1. MoI4 adsorbed on the Si-terminated Mo3Si(110) surface precovered with 17.7 Si atoms/nm², 1.35 nm² cell: rev-vdW-DF2 (remark: this method missed its lab check on clean surfaces; the surface itself rearranges; the search may have missed a lower arrangement of the layer) adsorption energy (negative if bound) -3.40 eV
2. SiH2Cl2* on CO-precovered Ni-terminated δ-Ni2Si(100) (cell axes ordered b < a < c, 5.7 CO per nm²), 1.05 nm² cell: optB88-vdW//rev-vdW-DF2 (remark: the same calculation in rev-vdW-DF2 missed its lab check on clean surfaces; the layer rearranges into a higher form than its reference, and a lower one may exist; an adsorbed state may be short-lived) adsorption energy (negative if bound) -1.26 eV
3. SiH2I2 adsorbed on bare β-Si3N4(0001), coverage 0.67 per nm², intact: ωB97M-V//r2SCAN+rVV10 (remark: not checked against measurements; the surface is metastable, as it has a lower form; at best metastable, as a reacted form is lower in r2SCAN+rVV10) adsorption energy (negative if bound) -1.47 eV
4. N2H4 adsorbed on Cl-terminated Si(111), with one Cl on each top Si atom, coverage 0.87 per nm², intact: rev-vdW-DF2//r2SCAN+rVV10 (remark: not checked against measurements) adsorption energy (negative if bound) -0.18 eV
5. O3 adsorbed on α-cristobalite SiO2(101) with 4.9 NH2 per nm², coverage 0.61 per nm², intact: r2SCAN+rVV10 (remark: not checked against measurements; the surface is metastable, as it has a lower form; at best metastable, as a reacted form is lower in r2SCAN+rVV10) adsorption energy (negative if bound) -0.38 eV
6. SiHCl3 adsorbate on a hydroxylated In2O3(111) surface (bixbyite structure) with a bridging OH coverage of 3.4 per nm², coverage 0.56 per nm², intact: ωB97M-V//r2SCAN+rVV10 (remark: not checked against measurements) adsorption energy (negative if bound) -1.53 eV
7. CH3OH adsorbed on O-precovered Rh(111) with 11.9 O atoms per nm², 1.01 nm² cell: optB88-vdW//rev-vdW-DF2 (remark: the same calculation in rev-vdW-DF2 missed its lab check on clean surfaces) adsorption energy (negative if bound) -0.90 eV, change in adsorption energy from the clean surface (positive if weaker) -0.20 eV
8. CH3Br on aluminum-terminated D0₂₃-structured ZrAl3(110): RPBE//rev-vdW-DF2 (remark: the same calculation in rev-vdW-DF2 missed its lab check) adsorption energy (negative if bound) -0.02 eV, formation energy (against CH4(g), HBr(g) and H2(g)) 0.82 eV
9. Co(CO)4 adsorbed on Al/Co-terminated CoAl(110) precovered with 4.4 CH3 per nm², 0.91 nm² cell: rev-vdW-DF2 (remark: this method missed its lab check on clean surfaces; the layer rearranges into a higher form than its reference, and a lower one may exist; a pose with a barely broken bond is lower; an adsorbed state may be short-lived; it may split as it lands) adsorption energy (negative if bound) -3.28 eV, change in adsorption energy from the clean surface (positive if weaker) 0.62 eV
10. H2 adsorbed on the Mo(110) surface with 2.3 preadsorbed EtCp ligands per nm², 1.75 nm² cell: rev-vdW-DF2 (remark: this method missed its lab check on clean surfaces; an adsorbed state may be short-lived; it may split as it lands) adsorption energy (negative if bound) -0.16 eV
11. B2H6 on the bare (110) surface of rutile SnO2, coverage 0.78 per nm², intact: ωB97M-V//r2SCAN+rVV10 (remark: not checked against measurements; depends on the slab's thickness; at best metastable, as a reacted form is lower in r2SCAN+rVV10) adsorption energy (negative if bound) -0.86 eV
12. SiCl4_ad on the Si termination of tetragonal MoSi2(112) already bearing Br adatoms at an areal density of 6.5 nm⁻², 1.24 nm² cell: r2SCAN+rVV10//rev-vdW-DF2 (remark: the same calculation in rev-vdW-DF2 missed its lab check on clean surfaces; the surface itself rearranges; the layer has a lower arrangement that the search missed) adsorption energy (negative if bound) -0.40 eV, change in adsorption energy from the clean surface (positive if weaker) 0.03 eV
13. BF3 adsorbed on amorphous HfO2 with 6.7 F per nm², coverage 0.84 per nm², intact: rev-vdW-DF2//r2SCAN+rVV10 (remark: not checked against measurements; one small patch, and a learned potential made the glass; the surface is metastable, as it has a lower form) adsorption energy (negative if bound) -1.29 eV
14. SiH3Cl adsorbed on Si-terminated CoSi2(111) precovered with 0.7 iPr-dad per nm², 1.49 nm² cell, iPr-dad: 1,4-diisopropyl-1,4-diazabutadiene: r2SCAN+rVV10//rev-vdW-DF2 (remark: the same calculation in rev-vdW-DF2 missed its lab check on clean surfaces) adsorption energy (negative if bound) -0.39 eV
15. SiHCl3 adsorbed on Si-terminated C54-TiSi2(111) precovered with 3.9 (Cp) per nm², 1.82 nm² cell: RPBE//rev-vdW-DF2 (remark: the same calculation in rev-vdW-DF2 missed its lab check on clean surfaces; the layer has a lower arrangement that the search missed) adsorption energy (negative if bound) 0.27 eV
16. Ru(hfac)2(CO)2 adsorbed on Ru(0001) precovered with 23.9 B per nm², 1.59 nm² cell, hfac: hexafluoroacetylacetonate: optB88-vdW//rev-vdW-DF2 (remark: the same calculation in rev-vdW-DF2 missed its lab check on clean surfaces; the search may have missed a lower arrangement of the layer) adsorption energy (negative if bound) -1.37 eV
17. Ni(tmeda)Cl2 adsorbed on Ni/Si-terminated NiSi(111) precovered with 7.8 Ni per nm², 1.54 nm² cell, tmeda: tetramethylethylenediamine: RPBE//rev-vdW-DF2 (remark: the same calculation in rev-vdW-DF2 missed its lab check on clean surfaces; an adsorbed state may be short-lived; it may split as it lands; may be bound too weakly, as this method favours another spin) adsorption energy (negative if bound) -0.96 eV
18. N2O on a Ge(100)-(2×1) slab whose dimers each hold one OH and one H, with all OH on the same side of the row, coverage 0.78 per nm², intact: rev-vdW-DF2//r2SCAN+rVV10 (remark: not checked against measurements; at best metastable, as a reacted form is lower in r2SCAN+rVV10) adsorption energy (negative if bound) -0.25 eV
19. MeOH adsorbed on GaN(10-10), with one NH2 on each top Ga and one H on each top N, coverage 1.01 per nm², intact: HSE06-D3//r2SCAN+rVV10 (remark: not checked against measurements) adsorption energy (negative if bound) -0.64 eV
20. atomic Cl adsorbed on Si-terminated NbSi2(10-12) precovered with 3.9 N(CH3)2 per nm², 1.53 nm² cell: RPBE//rev-vdW-DF2 (remark: the same calculation in rev-vdW-DF2 missed its lab check on clean surfaces; the surface itself rearranges) adsorption energy (negative if bound) -2.77 eV, change in adsorption energy from the clean surface (positive if weaker) 0.46 eV
21. Si2H6 adsorbed on Si-terminated NiSi2(111) precovered with 15.6 Si per nm², 1.15 nm² cell: r2SCAN+rVV10//rev-vdW-DF2 (remark: the same calculation in rev-vdW-DF2 missed its lab check on clean surfaces) adsorption energy (negative if bound) -0.32 eV, change in adsorption energy from the clean surface (positive if weaker) 0.03 eV
22. HBr adsorbed on fluorinated α-Al2O3(1-102), with 8.2 terminal F and 8.2 bridging F per nm², coverage 0.82 per nm², intact: HSE06-D3//r2SCAN+rVV10 (remark: not checked against measurements; the surface is metastable, as it has a lower form) adsorption energy (negative if bound) -0.24 eV
23. Et3Ga on the bare (111) face of Ni, coverage 1.20 per nm², intact: vdW-DF2 (remark: the same calculation in r2SCAN+rVV10 missed its lab check; at best metastable, as a reacted form is lower in r2SCAN+rVV10) adsorption energy (negative if bound) -0.75 eV
24. Al(N(CH3)2)3 adsorbed on Al/Ni-terminated NiAl(110) precovered with 1.2 iPr-dad per nm², 1.64 nm² cell, iPr-dad: 1,4-diisopropyl-1,4-diazabutadiene: RPBE//rev-vdW-DF2 (remark: the same calculation in rev-vdW-DF2 missed its lab check on clean surfaces) adsorption energy (negative if bound) 0.96 eV, change in adsorption energy from the clean surface (positive if weaker) 1.72 eV